Compound; Space group; Method; Remark; Result
Ca2NdPbN; P4/mmm; DFT (PBE); 4f moments left out; magnetization M 0.00 μB per atom
NaMnRuBr6; P312; r²SCAN+U+rVV10; -; formation energy from the elements -0.96 eV atom⁻¹
Co2(PO4)Cl; C2/c, monoclinic; r²SCAN+U; -; formation energy from the elements -1.86 eV atom⁻¹
Gd2Y3P4; C2/m, monoclinic; DFT (PBE); -; magnetization M 0.00 μB per atom
Cs2RbAg3Bi2; R-3m, rhombohedral; r²SCAN+rVV10; -; "crystal density 6.19 g cm⁻³; decomposition energy (negative if stable) 40 meV/atom; atomization energy per atom 2.42 eV atom⁻¹"
Na5Ag2Cl7; I4/mmm, tetragonal; hybrid DFT (HSE06); -; calculated energy band gap 3.33 eV
V2SiO4; Fd-3m, cubic; r²SCAN+U; -; "largest atom-resolved magnetic moment 2.14 Bohr magnetons; magnetic polarization J 0.00 T; FM stabilisation energy against the most favourable competing order -349.8 meV per magnetic atom"
Be2BCN; P63/mmc, hexagonal; hybrid DFT (HSE06); -; "calculated minimum direct band gap 3.84 eV; crystal density 2.70 g cm⁻³; decomposition energy (negative if stable) 65 meV/atom"